{"compound": "monoclinic Rb2TiCl2Br4", "space_group": "C2/m", "method": "PET-MAD-S 1.6+D3(BJ) (machine-learned potential)", "G_Hill [GPa]": 7.77, "E_Hill [GPa]": 20.34, "Poisson's ratio (Hill)": 0.308, "polycrystalline longitudinal sound velocity [km/s]": 2.722, "polycrystalline transverse sound velocity [km/s]": 1.432, "Debye temperature from elastic constants [K]": 154.0}
{"compound": "tetragonal SnPbTe2", "space_group": "P4/mmm", "method": "DFT-PBEsol", "G_Hill [GPa]": 29.05, "E_Hill [GPa]": 72.18, "highest Gamma-point phonon wavenumber of the calculated cell [cm⁻¹]": 91.38, "mixing enthalpy with respect to Fm-3m PbTe and Fm-3m SnTe [meV atom⁻¹]": 6.881, "Poisson's ratio (Hill)": 0.242, "polycrystalline longitudinal sound velocity [km/s]": 3.378}
{"compound": "tetragonal IrRh2Al3", "space_group": "P4/mmm", "method": "PET-OMAD-S (machine-learned potential)", "G_Hill [GPa]": 104.5, "E_Hill [GPa]": 267.5, "elastic stiffness coefficient c11 [GPa]": 319.1, "elastic stiffness coefficient c12 [GPa]": 144.1, "elastic stiffness coefficient c13 [GPa]": 145.1, "elastic stiffness coefficient c33 [GPa]": 313.3}
{"compound": "tetragonal MgCuTeF", "space_group": "P4/nmm", "method": "DFT-PBEsol", "G_Hill [GPa]": 12.66, "E_Hill [GPa]": 35.88, "elastic stiffness coefficient c11 [GPa]": 120.1, "elastic stiffness coefficient c12 [GPa]": 48.40, "elastic stiffness coefficient c13 [GPa]": 49.77}
{"compound": "trigonal Ga5AlPBi5", "space_group": "P3m1", "method": "PET-OMat-S (machine-learned potential)", "G_Hill [GPa]": 20.70, "E_Hill [GPa]": 52.35, "elastic stiffness coefficient c11 [GPa]": 65.97, "elastic stiffness coefficient c12 [GPa]": 27.12, "elastic stiffness coefficient c13 [GPa]": 16.84, "elastic stiffness coefficient c33 [GPa]": 80.14}
{"compound": "monoclinic Ba2Ca2Ag3AuBi4", "space_group": "Cm", "method": "PET-OMat-S (machine-learned potential)", "G_Hill [GPa]": 17.05, "E_Hill [GPa]": 44.07, "highest Gamma-point phonon wavenumber of the calculated cell [cm⁻¹]": 160.9, "mixing enthalpy with respect to P-3m1 BaCaAu2Bi2 and P-3m1 BaCaAg2Bi2 [meV atom⁻¹]": -2.442, "Poisson's ratio (Hill)": 0.293, "polycrystalline longitudinal sound velocity [km/s]": 2.740}
{"compound": "BaSrCd2Zn2", "space_group": "P-3m1", "method": "DFT-HSE06", "G_Hill [GPa]": 13.21, "E_Hill [GPa]": 34.45, "elastic stiffness coefficient c11 [GPa]": 58.24, "elastic stiffness coefficient c12 [GPa]": 25.15, "elastic stiffness coefficient c13 [GPa]": 17.04, "elastic stiffness coefficient c33 [GPa]": 37.34}
{"compound": "monoclinic MgCdHg2SeTe3", "space_group": "Cm", "method": "MACE-MPA-0+D3(BJ) (machine-learned potential)", "G_Hill [GPa]": 11.91, "E_Hill [GPa]": 32.52, "highest Gamma-point phonon wavenumber of the calculated cell [cm⁻¹]": 257.3, "mixing enthalpy with respect to Cm MgCd3SeTe3 and Cm MgHg3SeTe3 [meV atom⁻¹]": -1.801, "Poisson's ratio (Hill)": 0.365, "polycrystalline longitudinal sound velocity [km/s]": 2.993}